DFT results

Calculations on MoRuAl<sub>4</sub> intermetallic (Cmmm, #65) with DFT-PBE yield a lowest q = 0 optical phonon frequency ν<sub>opt</sub> (minus sign if imaginary) of -88.92 1/cm.
Calculations on ordered Cd<sub>0.4</sub>Hg<sub>0.6</sub>Se<sub>0.4</sub>Te<sub>0.6</sub> (Cm, #8) with DFT-PBE yield a lowest q = 0 optical phonon frequency ν<sub>opt</sub> (minus sign if imaginary) of 20.17 1/cm.
Calculations on ordered Cs<sub>0.5</sub>Rb<sub>0.5</sub>O (Imm2, #44) with DFT-PBEsol yield a lowest q = 0 optical phonon frequency ν<sub>opt</sub> (minus sign if imaginary) of 77.94 1/cm.
Calculations on TiTaAl<sub>4</sub> intermetallic (Amm2, #38) with PET-OMat-S (machine-learned potential) yield a lowest q = 0 optical phonon frequency ν<sub>opt</sub> (minus sign if imaginary) of 161.1 1/cm.